{"compound": "CaIrBO₅", "space_group": "C2/c", "method": "r2SCAN", "formation energy per atom [eV/atom]": -2.00}
{"compound": "Rb₂Li₁₁Se₆", "space_group": "R3m", "method": "r2SCAN", "formation energy per atom [eV/atom]": -1.28}
{"compound": "Ho₃Au₂", "space_group": "P4/mbm", "method": "r2SCAN", "formation energy per atom [eV/atom]": -0.79}
{"compound": "Ni₄GaGe", "space_group": "Pmc2₁", "method": "r2SCAN", "formation energy per atom [eV/atom]": -0.30}
{"compound": "Mo₃CrCo₂B₄", "space_group": "C2", "method": "r2SCAN", "formation energy per atom [eV/atom]": -0.40}
{"compound": "PbNiO3", "space_group": "Pnma", "method": "r2SCAN", "formation energy per atom [eV/atom]": -1.07}
{"compound": "MgV₂O₄", "space_group": "Imma", "method": "r²SCAN+U", "formation energy per atom [eV/atom]": -2.63}
{"compound": "TaFe2", "space_group": "P63/mmc", "method": "r2SCAN", "formation energy per atom [eV/atom]": -0.08, "expt.": "formation enthalpy = -13.8 kcal/mol (298 K)"}
{"compound": "Hf₂PtCu", "space_group": "Fm3̄m", "method": "r2SCAN", "formation energy per atom [eV/atom]": -0.58}
{"compound": "Rb₂RhO₂", "space_group": "C2/m", "method": "r2SCAN", "formation energy per atom [eV/atom]": -1.06}
{"compound": "K2PdSb2", "space_group": "Cmcm", "method": "r2SCAN", "formation energy per atom [eV/atom]": -0.48}
{"compound": "NbVNi₂B₂", "space_group": "P2₁/m", "method": "r2SCAN", "formation energy per atom [eV/atom]": -0.58}
{"compound": "LiMnOF₂", "space_group": "Cc", "method": "r2SCAN", "formation energy per atom [eV/atom]": -2.65}
{"compound": "TiMnB", "space_group": "P-62m", "method": "r2SCAN", "formation energy per atom [eV/atom]": -0.58}
{"compound": "Ra₃AsI₃", "space_group": "Cc", "method": "r²SCAN+rVV10", "formation energy per atom [eV/atom]": -1.79}
{"compound": "HfFe₃B₂", "space_group": "P6/mmm", "method": "r2SCAN", "formation energy per atom [eV/atom]": -0.32}
{"compound": "V₂Ni₃Be", "space_group": "P6₃/mmc", "method": "r2SCAN", "formation energy per atom [eV/atom]": -0.23}
{"compound": "AgAuIn2Se4", "space_group": "Pc", "method": "r²SCAN+rVV10", "formation energy per atom [eV/atom]": -0.43}
{"compound": "LiClO4·H2O", "space_group": "P1", "method": "r²SCAN+rVV10", "formation energy per atom [eV/atom]": -0.80, "expt.": "LiClO4(H2O)1 (phase not stated): formation enthalpy = -0.8027 eV/atom (298 K)"}
{"compound": "LiScPb", "space_group": "F4̄3m", "method": "r2SCAN", "formation energy per atom [eV/atom]": -0.39}
{"compound": "MnCl₃ (manganese(III) chloride)", "space_group": "R3̄", "method": "HSE06", "formation energy per atom [eV/atom]": -1.07}
{"compound": "MgNiP", "space_group": "I4₁md", "method": "r2SCAN", "formation energy per atom [eV/atom]": -0.60}
{"compound": "AgBiO2", "space_group": "C2/c", "method": "r2SCAN", "formation energy per atom [eV/atom]": -0.80}
{"compound": "RuMoCl6", "space_group": "R3", "method": "r²SCAN+U", "formation energy per atom [eV/atom]": -1.01}